Relaxed structures from a DFT study of Al(CH3)2 adsorbed on Al-terminated RuAl(100) precovered with 1.9 chd per nm²

They can include metastable forms and reference structures, such as a clean host or a free molecule. Learned potentials proposed many of the starting structures, and made any amorphous part.

A slab (Al73C20H30Ru54), relaxed in rev-vdW-DF2 with the first 72 atoms held:
177
Lattice="12.6974 0 0 0 12.6974 0 0 0 25" pbc="T T F"
Al 0 0 6
Al 4.233 0 6
Al 8.465 0 6
Al 2.116 2.116 6
Al 6.349 2.116 6
Al 10.581 2.116 6
Al 0 4.233 6
Al 4.233 4.233 6
Al 8.465 4.233 6
Al 2.116 6.349 6
Al 6.349 6.349 6
Al 10.581 6.349 6
Al 0 8.465 6
Al 4.233 8.465 6
Al 8.465 8.465 6
Al 2.116 10.581 6
Al 6.349 10.581 6
Al 10.581 10.581 6
Ru 2.116 0 7.496
Ru 6.349 0 7.496
Ru 10.581 0 7.496
Ru 0 2.116 7.496
Ru 4.233 2.116 7.496
Ru 8.465 2.116 7.496
Ru 2.116 4.233 7.496
Ru 6.349 4.233 7.496
Ru 10.581 4.233 7.496
Ru 0 6.349 7.496
Ru 4.233 6.349 7.496
Ru 8.465 6.349 7.496
Ru 2.116 8.465 7.496
Ru 6.349 8.465 7.496
Ru 10.581 8.465 7.496
Ru 0 10.581 7.496
Ru 4.233 10.581 7.496
Ru 8.465 10.581 7.496
Al 0 0 8.993
Al 4.233 0 8.993
Al 8.465 0 8.993
Al 2.116 2.116 8.993
Al 6.349 2.116 8.993
Al 10.581 2.116 8.993
Al 0 4.233 8.993
Al 4.233 4.233 8.993
Al 8.465 4.233 8.993
Al 2.116 6.349 8.993
Al 6.349 6.349 8.993
Al 10.581 6.349 8.993
Al 0 8.465 8.993
Al 4.233 8.465 8.993
Al 8.465 8.465 8.993
Al 2.116 10.581 8.993
Al 6.349 10.581 8.993
Al 10.581 10.581 8.993
Ru 2.116 0 10.489
Ru 6.349 0 10.489
Ru 10.581 0 10.489
Ru 0 2.116 10.489
Ru 4.233 2.116 10.489
Ru 8.465 2.116 10.489
Ru 2.116 4.233 10.489
Ru 6.349 4.233 10.489
Ru 10.581 4.233 10.489
Ru 0 6.349 10.489
Ru 4.233 6.349 10.489
Ru 8.465 6.349 10.489
Ru 2.116 8.465 10.489
Ru 6.349 8.465 10.489
Ru 10.581 8.465 10.489
Ru 0 10.581 10.489
Ru 4.233 10.581 10.489
Ru 8.465 10.581 10.489
Al 6.333 10.584 11.946
Al 8.464 0.004 11.966
Al 2.116 2.12 11.956
Al 6.355 2.112 11.958
Al 10.58 2.117 11.973
Al 0.013 4.238 11.953
Al 4.221 4.236 11.956
Al 8.461 4.232 11.958
Al 6.358 6.349 11.952
Al 2.115 6.365 11.986
Al 10.573 6.358 11.967
Al 0.013 8.471 11.985
Al 4.21 8.462 11.994
Al 8.473 8.458 11.957
Al 2.111 10.547 11.999
Al 10.605 10.581 11.981
Al 4.251 12.692 11.964
Al 12.678 12.694 11.953
Ru 2.125 0.017 13.447
Ru 8.48 10.583 13.45
Ru 6.371 0.005 13.519
Ru 10.54 0.038 13.525
Ru 0.002 2.143 13.504
Ru 4.214 2.108 13.52
Ru 2.104 4.167 13.545
Ru 6.343 4.23 13.482
Ru 10.591 4.242 13.453
Ru 12.669 6.344 13.488
Ru 4.237 6.362 13.522
Ru 10.528 8.437 13.545
Ru 6.393 8.459 13.495
Ru 0.013 10.579 13.53
Ru 4.209 10.57 13.512
Ru 8.496 2.067 13.553
Ru 8.501 6.393 13.565
Ru 2.138 8.514 13.944
Al 12.673 0.025 14.693
Al 6.355 2.114 14.747
Al 8.482 4.229 14.703
Al 2.085 6.227 14.749
Al 6.381 6.336 14.746
Al 6.356 10.591 14.696
Al 4.234 4.227 14.765
Al 12.565 8.452 14.779
Al 10.568 10.604 14.834
Al 4.24 12.682 14.826
Al 12.657 4.238 14.854
Al 4.417 8.473 14.894
Al 2.096 2.018 14.982
Al 10.601 2.2 14.99
Al 10.573 6.269 15.035
Al 8.457 8.569 15.023
Al 2.11 10.835 15.01
Al 8.466 12.607 15.041
Al 2.336 8.626 16.463
H 8.653 3.633 16.645
H 0.197 0.542 16.704
H 6.556 10.115 16.69
H 5.284 8.148 16.891
C 10.676 2.841 17.044
C 8.812 12.151 17.049
C 2.181 1.445 17.075
C 12.04 4.952 17.123
C 10.842 5.817 17.06
C 8.534 9.197 17.081
C 2.488 11.18 17.108
C 9.989 11.241 17.102
C 3.661 12.122 17.077
C 3.474 0.791 17.18
C 11.94 3.576 17.158
C 4.238 8.222 17.246
C 9.828 9.871 17.188
H 4.357 1.425 17.313
H 0.157 3.002 17.319
H 0.328 5.401 17.287
H 4.659 11.72 17.276
H 10.987 11.657 17.276
C 9.443 3.664 17.448
H 10.715 9.249 17.35
H 9.091 0.428 17.488
C 0.991 0.57 17.5
H 11.07 6.79 17.531
C 7.343 10.078 17.498
H 10.737 1.894 17.604
H 2.199 2.421 17.585
H 8.552 8.241 17.63
H 8.754 5.701 17.73
H 4.027 7.221 17.664
H 2.837 10.343 17.738
C 9.696 5.134 17.838
H 0.087 8.444 17.832
H 0.432 11.204 17.872
C 7.686 11.523 17.893
C 1.34 11.829 17.912
H 6.772 12.142 17.852
C 1.153 8.218 18.005
H 4.298 8.94 18.082
H 0.451 1.048 18.336
H 8.91 3.16 18.275
H 1.212 7.149 18.269
H 6.792 9.595 18.323
H 9.952 5.155 18.914
H 1.459 8.787 18.899
H 8.005 11.512 18.953
H 1.649 11.861 18.974

A slab (Al73C20H30Ru54), relaxed in rev-vdW-DF2 with the first 72 atoms held:
177
Lattice="12.6974 0 0 0 12.6974 0 0 0 25" pbc="T T F"
Al 0 0 6
Al 4.233 0 6
Al 8.465 0 6
Al 2.116 2.116 6
Al 6.349 2.116 6
Al 10.581 2.116 6
Al 0 4.233 6
Al 4.233 4.233 6
Al 8.465 4.233 6
Al 2.116 6.349 6
Al 6.349 6.349 6
Al 10.581 6.349 6
Al 0 8.465 6
Al 4.233 8.465 6
Al 8.465 8.465 6
Al 2.116 10.581 6
Al 6.349 10.581 6
Al 10.581 10.581 6
Ru 2.116 0 7.496
Ru 6.349 0 7.496
Ru 10.581 0 7.496
Ru 0 2.116 7.496
Ru 4.233 2.116 7.496
Ru 8.465 2.116 7.496
Ru 2.116 4.233 7.496
Ru 6.349 4.233 7.496
Ru 10.581 4.233 7.496
Ru 0 6.349 7.496
Ru 4.233 6.349 7.496
Ru 8.465 6.349 7.496
Ru 2.116 8.465 7.496
Ru 6.349 8.465 7.496
Ru 10.581 8.465 7.496
Ru 0 10.581 7.496
Ru 4.233 10.581 7.496
Ru 8.465 10.581 7.496
Al 0 0 8.993
Al 4.233 0 8.993
Al 8.465 0 8.993
Al 2.116 2.116 8.993
Al 6.349 2.116 8.993
Al 10.581 2.116 8.993
Al 0 4.233 8.993
Al 4.233 4.233 8.993
Al 8.465 4.233 8.993
Al 2.116 6.349 8.993
Al 6.349 6.349 8.993
Al 10.581 6.349 8.993
Al 0 8.465 8.993
Al 4.233 8.465 8.993
Al 8.465 8.465 8.993
Al 2.116 10.581 8.993
Al 6.349 10.581 8.993
Al 10.581 10.581 8.993
Ru 2.116 0 10.489
Ru 6.349 0 10.489
Ru 10.581 0 10.489
Ru 0 2.116 10.489
Ru 4.233 2.116 10.489
Ru 8.465 2.116 10.489
Ru 2.116 4.233 10.489
Ru 6.349 4.233 10.489
Ru 10.581 4.233 10.489
Ru 0 6.349 10.489
Ru 4.233 6.349 10.489
Ru 8.465 6.349 10.489
Ru 2.116 8.465 10.489
Ru 6.349 8.465 10.489
Ru 10.581 8.465 10.489
Ru 0 10.581 10.489
Ru 4.233 10.581 10.489
Ru 8.465 10.581 10.489
Al 8.461 4.239 11.935
Al 2.107 6.349 11.946
Al 6.366 6.357 11.938
Al 0.001 0.013 11.954
Al 2.117 2.109 11.969
Al 6.339 2.083 11.977
Al 10.588 2.11 11.961
Al 0.019 4.217 11.963
Al 4.213 4.218 11.965
Al 10.569 6.367 11.972
Al 4.234 8.486 11.965
Al 8.47 8.475 11.966
Al 12.693 8.459 11.95
Al 2.137 10.586 11.968
Al 6.34 10.611 12.011
Al 10.571 10.576 11.989
Al 4.258 12.689 12.021
Al 8.45 12.681 11.974
Ru 6.315 4.273 13.448
Ru 10.624 0.019 13.526
Ru 8.491 2.11 13.467
Ru 12.661 2.113 13.527
Ru 2.135 4.231 13.533
Ru 10.588 4.236 13.452
Ru 12.664 6.326 13.473
Ru 4.242 6.351 13.455
Ru 8.479 6.356 13.528
Ru 6.322 8.427 13.484
Ru 2.154 8.495 13.501
Ru 0 10.59 13.45
Ru 8.507 10.584 13.543
Ru 2.089 12.664 13.518
Ru 4.23 2.142 13.554
Ru 10.578 8.451 13.565
Ru 4.187 10.547 13.612
Ru 6.347 0.001 13.878
Al 2.081 2.111 14.746
Al 8.459 4.235 14.685
Al 2.099 6.367 14.687
Al 0.022 8.45 14.697
Al 8.615 0.019 14.781
Al 6.383 2.289 14.763
Al 12.685 4.238 14.846
Al 6.343 6.331 14.846
Al 8.453 8.458 14.776
Al 6.354 10.42 14.8
Al 4.074 -0.001 14.878
Al 12.695 12.683 14.875
Al 10.566 2.215 14.988
Al 4.232 4.329 15.023
Al 10.591 6.271 15.021
Al 4.219 8.363 15.011
Al 2.006 10.545 15.01
Al 10.689 10.577 15.02
Al 6.233 0.041 16.405
H 8.625 3.802 16.658
H 2.324 6.817 16.684
H 0.469 8.601 16.683
H 3.371 0.026 16.973
C 4.617 4.783 17.024
C 10.955 5.791 17.017
C 11.141 10.918 17.026
C 10.583 2.851 17.072
C 12.105 4.84 17.082
C 5.783 5.711 17.081
C 4.301 7.732 17.079
C 1.389 10.581 17.085
C 12.075 12.074 17.106
C 11.895 3.477 17.192
C 5.601 7.08 17.184
C 0.743 11.882 17.213
C 4.412 0.064 17.344
H 11.685 0.376 17.314
H 0.414 5.224 17.283
H 6.784 5.31 17.271
H 6.481 7.712 17.346
H 1.37 0.061 17.409
H 0.064 2.827 17.365
H 4.915 3.81 17.459
C 9.414 3.766 17.464
C 3.119 6.838 17.485
H 11.272 6.75 17.464
C 0.485 9.4 17.479
H 10.169 11.212 17.463
H 8.611 0.293 17.565
H 10.546 1.903 17.63
H 4.298 8.696 17.614
H 2.351 10.559 17.621
H 2.57 4.763 17.808
H 8.905 5.852 17.793
H 11.103 8.861 17.778
C 7.562 0.156 17.883
H 4.459 0.993 17.94
C 9.798 5.205 17.852
C 3.476 5.39 17.865
C 11.735 9.761 17.853
H 4.485 11.901 18.033
H 8.845 3.304 18.291
H 2.57 7.303 18.321
H 0.943 8.848 18.318
H 7.313 1.01 18.536
H 7.533 11.943 18.505
H 10.102 5.189 18.916
H 3.786 5.395 18.928
H 11.735 10.057 18.92

A slab (Al73C20H30Ru54), relaxed in rev-vdW-DF2 with the first 72 atoms held:
177
Lattice="12.6974 0 0 0 12.6974 0 0 0 25" pbc="T T F"
Al 0 0 6
Al 4.233 0 6
Al 8.465 0 6
Al 2.116 2.116 6
Al 6.349 2.116 6
Al 10.581 2.116 6
Al 0 4.233 6
Al 4.233 4.233 6
Al 8.465 4.233 6
Al 2.116 6.349 6
Al 6.349 6.349 6
Al 10.581 6.349 6
Al 0 8.465 6
Al 4.233 8.465 6
Al 8.465 8.465 6
Al 2.116 10.581 6
Al 6.349 10.581 6
Al 10.581 10.581 6
Ru 2.116 0 7.496
Ru 6.349 0 7.496
Ru 10.581 0 7.496
Ru 0 2.116 7.496
Ru 4.233 2.116 7.496
Ru 8.465 2.116 7.496
Ru 2.116 4.233 7.496
Ru 6.349 4.233 7.496
Ru 10.581 4.233 7.496
Ru 0 6.349 7.496
Ru 4.233 6.349 7.496
Ru 8.465 6.349 7.496
Ru 2.116 8.465 7.496
Ru 6.349 8.465 7.496
Ru 10.581 8.465 7.496
Ru 0 10.581 7.496
Ru 4.233 10.581 7.496
Ru 8.465 10.581 7.496
Al 0 0 8.993
Al 4.233 0 8.993
Al 8.465 0 8.993
Al 2.116 2.116 8.993
Al 6.349 2.116 8.993
Al 10.581 2.116 8.993
Al 0 4.233 8.993
Al 4.233 4.233 8.993
Al 8.465 4.233 8.993
Al 2.116 6.349 8.993
Al 6.349 6.349 8.993
Al 10.581 6.349 8.993
Al 0 8.465 8.993
Al 4.233 8.465 8.993
Al 8.465 8.465 8.993
Al 2.116 10.581 8.993
Al 6.349 10.581 8.993
Al 10.581 10.581 8.993
Ru 2.116 0 10.489
Ru 6.349 0 10.489
Ru 10.581 0 10.489
Ru 0 2.116 10.489
Ru 4.233 2.116 10.489
Ru 8.465 2.116 10.489
Ru 2.116 4.233 10.489
Ru 6.349 4.233 10.489
Ru 10.581 4.233 10.489
Ru 0 6.349 10.489
Ru 4.233 6.349 10.489
Ru 8.465 6.349 10.489
Ru 2.116 8.465 10.489
Ru 6.349 8.465 10.489
Ru 10.581 8.465 10.489
Ru 0 10.581 10.489
Ru 4.233 10.581 10.489
Ru 8.465 10.581 10.489
Al 8.464 0.006 11.945
Al 8.459 4.242 11.94
Al 2.114 2.119 11.957
Al 6.343 2.104 11.954
Al 10.59 2.108 11.97
Al 0.013 4.236 11.954
Al 4.22 4.233 11.954
Al 2.112 6.365 11.983
Al 6.356 6.357 11.95
Al 10.58 6.362 11.966
Al 0.017 8.478 11.993
Al 4.202 8.474 11.995
Al 8.471 8.456 11.952
Al 2.122 10.542 12.031
Al 6.337 10.585 11.969
Al 10.606 10.578 11.996
Al 4.242 12.684 11.965
Al 12.686 12.688 11.956
Ru 2.124 0.017 13.45
Ru 10.589 4.238 13.449
Ru 10.576 0.019 13.524
Ru 0.002 2.14 13.51
Ru 4.209 2.106 13.52
Ru 8.486 2.124 13.49
Ru 2.101 4.165 13.545
Ru 6.339 4.23 13.486
Ru 12.669 6.344 13.488
Ru 4.231 6.36 13.507
Ru 8.499 6.368 13.531
Ru 10.542 8.446 13.545
Ru 6.374 8.494 13.492
Ru 8.474 10.575 13.451
Ru 6.335 12.665 13.522
Ru 4.268 10.576 13.558
Ru 12.687 10.58 13.563
Ru 2.132 8.512 13.931
Al 8.456 0 14.715
Al 12.689 0.024 14.721
Al 6.356 2.096 14.722
Al 8.479 4.244 14.708
Al 2.085 6.229 14.743
Al 6.376 6.356 14.718
Al 4.231 4.228 14.761
Al 12.566 8.448 14.798
Al 4.224 12.69 14.847
Al 12.653 4.237 14.853
Al 4.397 8.466 14.877
Al 8.447 8.498 14.875
Al 2.091 2.023 14.986
Al 10.586 2.188 14.966
Al 10.576 6.265 15.024
Al 6.454 10.589 15.019
Al 10.51 10.599 14.979
Al 2.132 10.828 15.002
Al 2.275 8.63 16.477
H 8.614 3.65 16.639
H 0.179 0.538 16.722
H 9.075 12.569 16.657
C 10.62 2.807 17.036
C 10.859 5.778 17.043
H 5.101 8.035 16.963
C 6.955 10.307 17.04
C 2.166 1.449 17.081
C 12.038 4.878 17.103
C 7.864 9.126 17.113
C 9.914 10.564 17.06
C 2.494 11.18 17.108
C 3.659 12.135 17.081
C 3.462 0.803 17.186
C 11.898 3.506 17.159
C 9.236 9.282 17.198
H 4.342 1.441 17.317
H 0.099 2.908 17.315
H 0.336 5.299 17.287
C 4.064 8.088 17.348
H 7.449 8.135 17.335
H 4.661 11.742 17.279
C 9.408 3.66 17.439
H 9.849 8.392 17.37
C 0.984 0.564 17.508
H 11.127 6.732 17.529
H 6.002 10.04 17.527
C 9.057 11.775 17.456
H 10.65 1.847 17.577
H 2.176 2.425 17.592
H 10.885 10.552 17.58
H 8.775 5.712 17.739
H 3.841 7.053 17.666
H 12.588 8.643 17.654
H 2.858 10.343 17.733
H 6.999 12.392 17.737
C 9.704 5.121 17.832
C 7.596 11.467 17.834
C 0.919 8.324 17.904
H 0.429 11.199 17.853
C 1.337 11.82 17.908
H 0.866 7.256 18.171
H 8.864 3.169 18.266
H 4.144 8.715 18.254
H 9.538 12.314 18.293
H 0.449 1.031 18.352
H 1.202 8.872 18.819
H 9.973 5.128 18.905
H 7.582 11.198 18.908
H 1.639 11.842 18.973

A slab (Al73C20H30Ru54), relaxed in rev-vdW-DF2 with the first 72 atoms held:
177
Lattice="12.6974 0 0 0 12.6974 0 0 0 25" pbc="T T F"
Al 0 0 6
Al 4.233 0 6
Al 8.465 0 6
Al 2.116 2.116 6
Al 6.349 2.116 6
Al 10.581 2.116 6
Al 0 4.233 6
Al 4.233 4.233 6
Al 8.465 4.233 6
Al 2.116 6.349 6
Al 6.349 6.349 6
Al 10.581 6.349 6
Al 0 8.465 6
Al 4.233 8.465 6
Al 8.465 8.465 6
Al 2.116 10.581 6
Al 6.349 10.581 6
Al 10.581 10.581 6
Ru 2.116 0 7.496
Ru 6.349 0 7.496
Ru 10.581 0 7.496
Ru 0 2.116 7.496
Ru 4.233 2.116 7.496
Ru 8.465 2.116 7.496
Ru 2.116 4.233 7.496
Ru 6.349 4.233 7.496
Ru 10.581 4.233 7.496
Ru 0 6.349 7.496
Ru 4.233 6.349 7.496
Ru 8.465 6.349 7.496
Ru 2.116 8.465 7.496
Ru 6.349 8.465 7.496
Ru 10.581 8.465 7.496
Ru 0 10.581 7.496
Ru 4.233 10.581 7.496
Ru 8.465 10.581 7.496
Al 0 0 8.993
Al 4.233 0 8.993
Al 8.465 0 8.993
Al 2.116 2.116 8.993
Al 6.349 2.116 8.993
Al 10.581 2.116 8.993
Al 0 4.233 8.993
Al 4.233 4.233 8.993
Al 8.465 4.233 8.993
Al 2.116 6.349 8.993
Al 6.349 6.349 8.993
Al 10.581 6.349 8.993
Al 0 8.465 8.993
Al 4.233 8.465 8.993
Al 8.465 8.465 8.993
Al 2.116 10.581 8.993
Al 6.349 10.581 8.993
Al 10.581 10.581 8.993
Ru 2.116 0 10.489
Ru 6.349 0 10.489
Ru 10.581 0 10.489
Ru 0 2.116 10.489
Ru 4.233 2.116 10.489
Ru 8.465 2.116 10.489
Ru 2.116 4.233 10.489
Ru 6.349 4.233 10.489
Ru 10.581 4.233 10.489
Ru 0 6.349 10.489
Ru 4.233 6.349 10.489
Ru 8.465 6.349 10.489
Ru 2.116 8.465 10.489
Ru 6.349 8.465 10.489
Ru 10.581 8.465 10.489
Ru 0 10.581 10.489
Ru 4.233 10.581 10.489
Ru 8.465 10.581 10.489
Al -0.001 4.229 11.942
Al 10.599 6.356 11.937
Al 4.214 0.01 11.957
Al 2.123 2.11 11.971
Al 6.341 2.124 11.96
Al 10.585 2.082 11.979
Al 4.252 4.229 11.987
Al 8.448 4.225 11.958
Al 6.329 6.349 11.958
Al 2.115 6.35 11.968
Al 0.012 8.47 11.962
Al 4.235 8.461 11.976
Al 8.457 8.472 11.966
Al 2.105 10.582 11.962
Al 6.367 10.577 11.952
Al 10.571 10.607 11.986
Al 8.486 12.694 11.988
Al 12.692 12.695 11.99
Ru 10.553 4.27 13.447
Ru 4.246 10.589 13.449
Ru 0.036 2.093 13.506
Ru 8.464 2.156 13.527
Ru 2.127 4.234 13.459
Ru 6.37 4.231 13.535
Ru 8.474 6.345 13.455
Ru 0.02 6.352 13.529
Ru 4.193 6.383 13.53
Ru 10.56 8.426 13.482
Ru 6.358 8.486 13.515
Ru 12.692 10.601 13.508
Ru 6.291 12.688 13.476
Ru 2.167 0.045 13.584
Ru 4.208 2.079 13.551
Ru 2.147 8.412 13.552
Ru 8.448 10.535 13.552
Ru 10.593 12.695 13.883
Al 8.312 0.001 14.732
Al 12.692 4.228 14.694
Al 6.333 6.364 14.704
Al 0.007 8.471 14.747
Al 2.144 10.565 14.705
Al 6.329 2.111 14.758
Al 10.607 2.288 14.767
Al 4.227 4.245 14.835
Al 10.579 6.332 14.839
Al 10.566 10.412 14.807
Al 0.164 0.007 14.91
Al 6.316 10.581 14.857
Al 2.133 2.228 15.015
Al 8.467 4.328 15.021
Al 2.115 6.252 15.048
Al 8.449 8.351 15.001
Al 4.254 8.546 14.991
Al 4.234 12.611 15.06
Al 10.704 0.031 16.397
H 0.214 3.706 16.69
H 6.578 6.814 16.705
H 2.37 10.106 16.689
H 0.931 12.626 16.949
C 8.851 4.753 17.029
C 2.208 2.833 17.078
C 3.64 4.894 17.106
C 10.025 5.664 17.082
C 2.453 5.79 17.055
C 8.57 7.708 17.07
C 4.351 9.179 17.058
C 5.795 11.235 17.092
C 4.616 12.142 17.069
C 3.496 3.522 17.182
C 9.866 7.035 17.163
C 5.638 9.863 17.155
H 4.39 2.909 17.341
H 11.025 5.25 17.252
H 4.634 5.321 17.279
H 10.755 7.655 17.322
H 6.532 9.253 17.295
H 6.796 11.642 17.271
C 12.573 12.652 17.281
H 4.899 0.413 17.524
C 1.004 3.694 17.495
H 9.135 3.773 17.455
H 2.719 6.765 17.502
C 7.381 6.826 17.498
C 3.159 10.047 17.492
H 2.243 1.878 17.627
H 4.384 8.219 17.599
H 8.602 8.66 17.627
H 8.438 0.477 17.659
H 6.805 4.758 17.816
H 0.406 5.754 17.84
C 9.459 0.167 17.938
H 12.523 0.831 17.95
C 1.327 5.146 17.889
C 7.72 5.373 17.873
C 3.516 11.479 17.928
H 12.465 11.738 17.892
H 2.603 12.093 17.955
H 0.461 3.206 18.326
H 6.847 7.296 18.342
H 2.602 9.544 18.302
H 9.378 11.904 18.476
H 9.83 0.916 18.659
H 8.031 5.369 18.935
H 1.638 5.141 18.951
H 3.881 11.424 18.972
